* atomic F adsorbed on hydroxylated α-Al2O3(1-102), with 4.1 terminal OH and 4.1 bridging OH per nm², adsorbate loading of 0.82 per nm²: r2SCAN+rVV10 (remark: not checked against measurements; a bond of the surface opens) adsorption energy (negative if bound) -3.34 eV, adsorption energy using one-half the total energy of free F₂ as the zero -2.48 eV
* AlMe3 adsorbed on fluorinated MgO(111), with 13.1 bridging F per nm², coverage 1.09 per nm², intact: rev-vdW-DF2//r2SCAN+rVV10 (remark: not checked against measurements; counts from the monomer, though the vapour can be largely dimers) adsorption energy (negative if bound) -0.35 eV
* P(OMe)3 adsorbed on bare Cu(111), molecularly adsorbed at 1.14 per nm²: r2SCAN+rVV10 (remark: this method missed its lab check) adsorption energy (negative if bound) -1.75 eV
* Si(100)-(2×1) with one H on each dimer atom and adsorbed AlCl₃, molecularly adsorbed at 0.85 per nm²: r2SCAN+rVV10 (remark: not checked against measurements; counts from the monomer, though the vapour can be largely dimers) adsorption energy (negative if bound) -0.74 eV
* CO adsorbed on Ni(111): rev-vdW-DF2 (remark: this method missed its lab check) adsorption energy E_ads (negative = bound) -2.01 eV, formation energy taking CH₄(g), H₂O(g) and H₂(g) as reference states 0.75 eV
* CH₃NCH₂ on N-terminated ε-TaN(10-11): RPBE//rev-vdW-DF2 (remark: the same calculation in rev-vdW-DF2 missed its lab check) adsorption energy E_ads (negative = bound) -2.18 eV, formation energy taking CH₄(g), NH₃(g) and H₂(g) as reference states 1.13 eV
* SF₄ on trimethylsilylated α-cristobalite SiO₂(101) (2.4 OSiMe3 and 2.4 OH per nm²), molecularly adsorbed at 0.61 per nm²: HSE06-D3//r2SCAN+rVV10 (remark: not checked against measurements; distant slab atoms move, so it may depend on the cell's size; one of several forms of this termination; at best metastable, as a reacted form is lower in r2SCAN+rVV10) adsorption energy (negative if bound) -0.38 eV
* NiI₂* on Si-terminated NiSi₂(111): r2SCAN+rVV10//rev-vdW-DF2 (remark: the same calculation in rev-vdW-DF2 missed its lab check) adsorption energy E_ads (negative = bound) -3.30 eV, E_form (ref. Ni(s), HI(g), H₂(g)) -2.72 eV
* MgCp2 adsorbed on bare amorphous InGaZnO4, molecularly adsorbed at 0.86 per nm²: HSE06-D3//r2SCAN+rVV10 (remark: not checked against measurements; partly dissociated, with a bond stretched by over 18%; one small patch, and a learned potential made the glass; at best metastable, as a reacted form is lower in r2SCAN+rVV10) adsorption energy (negative if bound) -2.70 eV
* pyridine adsorbed on GaN(0001), with NH2 on three in four of the top Ga atoms and NH3 on the rest, molecularly adsorbed at 0.95 per nm²: HSE06-D3//r2SCAN+rVV10 (remark: not checked against measurements; the slab has an unscreened polarization field) adsorption energy (negative if bound) -0.52 eV
* Hacac adsorbed on Ru(10-15), Hacac: acetylacetone (enol): r2SCAN+rVV10//rev-vdW-DF2 (remark: the same calculation in rev-vdW-DF2 missed its lab check) adsorption energy E_ads (negative = bound) -2.87 eV, formation energy taking CH₄(g), H₂O(g) and H₂(g) as reference states 3.16 eV
* CH₃ on Al/Sc-terminated Al₃Sc(111) with 13.8 preadsorbed Al atoms/nm², 1.16 nm² of surface per periodic cell: r2SCAN+rVV10//rev-vdW-DF2 (remark: the same calculation in rev-vdW-DF2 missed its lab check on clean surfaces) adsorption energy E_ads (negative = bound) -1.92 eV, E_ads − E_ads(clean surface), positive if weaker 0.14 eV
* Hf(NMe2)4 adsorbed on a free monolayer of MoS2, molecularly adsorbed at 0.72 per nm²: rev-vdW-DF2//r2SCAN+rVV10 (remark: not checked against measurements) adsorption energy (negative if bound) -0.67 eV
* atomic O adsorbed on GaAs(110), with one OH on each top Ga and one H on each top As, coverage 0.74 per nm²: ωB97M-V//r2SCAN+rVV10 (remark: not checked against measurements; the surface is metastable, as it has a lower form; at best metastable, as a reacted form is lower in r2SCAN+rVV10; a bond of the surface opens) adsorption energy (negative if bound) -4.31 eV, adsorption energy using one-half the total energy of free O₂ as the zero -1.63 eV
* MoO₂Cl₂(ads) on H-precovered Mo(110) with an H areal density of 10.7 × 10^14 cm⁻², 1.12 nm² of surface per periodic cell: r2SCAN+rVV10//rev-vdW-DF2 (remark: the same calculation in rev-vdW-DF2 missed its lab check on clean surfaces; the layer rearranges into a higher form than its reference, and a lower one may exist; it may split as it lands) adsorption energy E_ads (negative = bound) -4.45 eV, E_ads − E_ads(clean surface), positive if weaker 1.12 eV
* SiH₃F* on Si-terminated Mo₅Si₃(110): rev-vdW-DF2 (remark: this method missed its lab check) adsorption energy E_ads (negative = bound) -1.25 eV, formation energy taking HF(g), SiH₄(g) and H₂(g) as reference states -2.35 eV
* SiH3(NiPr2) adsorbed on bare Pt(111), coverage 0.94 per nm², intact: vdW-DF2 (remark: the same calculation in r2SCAN+rVV10 missed its lab check; at best metastable, as a reacted form is lower in r2SCAN+rVV10) adsorption energy (negative if bound) -0.71 eV
* NMe3 adsorbed on 4H-SiC(0001), with one OH on each top Si atom, coverage 1.02 per nm², intact: RPBE-D3//r2SCAN+rVV10 (remark: not checked against measurements; an idealized termination) adsorption energy (negative if bound) -0.52 eV
* HBr on 1 ML fcc-site H preadsorbed on Co(0001), molecularly adsorbed at 1.19 per nm²: r2SCAN+rVV10 (remark: not checked against measurements) adsorption energy (negative if bound) -0.19 eV
* Rh(CH₂CHCH₂)₃(ads) on O-precovered Rh(111) with an O areal density of 5.1 × 10^14 cm⁻², 1.57 nm² of surface per periodic cell: optB88-vdW//rev-vdW-DF2 (remark: the same calculation in rev-vdW-DF2 missed its lab check on clean surfaces) adsorption energy E_ads (negative = bound) -1.41 eV
* AlCl3 adsorbed on chlorinated rutile TiO2(110), with 2.6 terminal Cl and 2.6 bridging Cl per nm², coverage 0.87 per nm², intact: HSE06-D3//r2SCAN+rVV10 (remark: not checked against measurements; depends on the slab's thickness; counts from the monomer, though the vapour can be largely dimers) adsorption energy (negative if bound) -1.96 eV
* SiH2Cl2 adsorbed on TiN(111), with a full layer of O in the places of the next N, and H on one O in three, coverage 1.08 per nm², intact: rev-vdW-DF2 (remark: not checked against measurements; an idealized termination) adsorption energy (negative if bound) -0.43 eV
* SiF₃I adsorbed on Si-terminated IrSi(011) (axes b < a < c): rev-vdW-DF2 (remark: this method missed its lab check) adsorption energy E_ads (negative = bound) -0.42 eV, formation energy with HF(g), SiH₄(g), HI(g) and H₂(g) as reference species -4.85 eV
* CoCp2 adsorbed on fluorinated monoclinic HfO2(-111), with 18.3 F per nm², molecularly adsorbed at 0.76 per nm²: rev-vdW-DF2//r2SCAN+rVV10 (remark: not checked against measurements; the surface is metastable, as it has a lower form; a bond of the surface opens) adsorption energy (negative if bound) -1.01 eV
* AlI₃* on Al-terminated Al₃Ti(110): rev-vdW-DF2 (remark: this method missed its lab check; some starts fell apart, so it may be short-lived) adsorption energy E_ads (negative = bound) -2.43 eV, E_form (ref. Al(s), HI(g), H₂(g)) -5.15 eV
* Ta(NMe2)5 adsorbed on bare monoclinic ZrO2(-111), molecularly adsorbed at 0.75 per nm²: rev-vdW-DF2//r2SCAN+rVV10 (remark: not checked against measurements; partly dissociated, with a bond stretched by over 18%) adsorption energy (negative if bound) -1.82 eV
* hydroxylated bixbyite Y₂O₃(111) (3.1 bridging OH per nm²) with adsorbed O₂, molecularly adsorbed at 0.52 per nm²: rev-vdW-DF2//r2SCAN+rVV10 (remark: not checked against measurements; the gap nearly closes, so it's sensitive to the cell and method) adsorption energy (negative if bound) -0.26 eV
* hexafluorobutadiene adsorbed on bare RuAl(110), coverage 1.00 per nm², intact: vdW-DF2 (remark: the same calculation in r2SCAN+rVV10 missed its lab check; at best metastable, as a reacted form is lower in r2SCAN+rVV10) adsorption energy (negative if bound) -1.36 eV
* SiI₃CH₃ bound to the Si-terminated (210) face of HfSi (unit cell with b < c < a): r2SCAN+rVV10//rev-vdW-DF2 (remark: the same calculation in rev-vdW-DF2 missed its lab check; an adsorbate has partly split; some starts fell apart, so it may be short-lived) adsorption energy E_ads (negative = bound) -2.37 eV, formation energy with CH₄(g), SiH₄(g), HI(g) and H₂(g) as reference species -4.41 eV
* MoO2Cl adsorbed on Mo/Si-terminated tetragonal MoSi2(110): rev-vdW-DF2 (remark: this method missed its lab check) adsorption energy E_ads (negative = bound) -4.47 eV, E_f (vs. Mo(s), HCl(g), H₂O(g), H₂(g)) -2.70 eV
* CH₃NH₂* on Si-terminated Mo₃Si(110): RPBE//rev-vdW-DF2 (remark: the same calculation in rev-vdW-DF2 missed its lab check) adsorption energy E_ads (negative = bound) -0.62 eV, formation energy taking CH₄(g), NH₃(g) and H₂(g) as reference states 0.54 eV
* Ni(CH₂CHCH₂)₂ adsorbate on Ni-terminated δ-Ni₂Si(100) (lattice axes b < a < c): r2SCAN+rVV10//rev-vdW-DF2 (remark: the same calculation in rev-vdW-DF2 missed its lab check) adsorption energy E_ads (negative = bound) -3.20 eV, E_form (ref. Ni(s), CH₄(g), H₂(g)) 4.87 eV